Simulation summary

1. Ta3WSi8 (#71): DFT-PBE enthalpy of formation -0.39 eV per atom
2. TiPtS2Se2 (#10): PBE+D3(BJ) enthalpy of formation -0.76 eV per atom
3. Ta6GeSi (#200), biaxial ε_∥ = -1%, (110) plane: DFT-r2SCAN N(E) within ~0.2 eV of E_F 0.960 states/eV per atom
4. KLaZr2O6 (Pmm2): DFT-PBEsol lowest q = 0 optical phonon frequency ν_opt (minus sign if imaginary) 42.93 1/cm
5. paraelectric LiNbO3, (11-20)-plane biaxial strain: -3%, cell clamped out of plane: DFT-PBE strain energy E_s 24.71 meV per atom, average in-plane stress (σ_xx + σ_yy)/2 (tensile > 0) -12.36 GPa
6. CdAl2Se2Te2 (#5), biaxial ε_∥ = +3%, (001) plane: DFT-PBEsol unit-cell parameter a 8.552 Å, b lattice parameter 11.49 Å, unit-cell parameter c 5.943 Å, D_calc 4.622 g/cm³, mean nearest-neighbour distance 2.531 Å, minimum distance from Al to its nearest neighbors 2.428 Å
7. HfW2ZrO8 (P2/m): DFT-PBEsol lowest q = 0 optical phonon frequency ν_opt (minus sign if imaginary) 55.50 1/cm
8. HfMoN2 (#187), biaxial ε_∥ = +2.4%, (11-20) plane: PET-OMat-S (machine-learned potential) V/N 11.4 Å³/atom
9. LaYTaNbO8 (#3), (001)-plane biaxial strain: +1.5%, cell clamped out of plane: DFT-PBEsol mean nearest-neighbour distance 1.996 Å, minimum distance from La to its nearest neighbors 2.398 Å, distance from La to its farthest first-shell neighbor 2.631 Å
10. In5P3As2 (#160): PET-OMAD-S (machine-learned potential) lowest q = 0 optical phonon frequency ν_opt (minus sign if imaginary) 32.89 1/cm
11. ZrTi2PdSi4 (#6), -1.5% axial strain in the [010] direction: PET-MAD-S 1.6 (machine-learned potential) V/N 15.7 Å³/atom
12. Al4PAs3 (Pmm2), +1% biaxial strain in the (001) plane: GW (G0W0 from PBE) calculated minimum direct band gap 1.941 eV